Computed values

## HCO adsorbed on Rh(111) precovered with 1.9 acac per nm², 1.57 nm² cell, acac: acetylacetonate
rev-vdW-DF2 results
shortest C–Rh bond length between adsorbate and surface: 1.92 Å
shortest O–Rh bond length between adsorbate and surface: 2.18 Å
C–H bond length in the adsorbate: 1.12 Å
C–O bond length in the adsorbate: 1.25 Å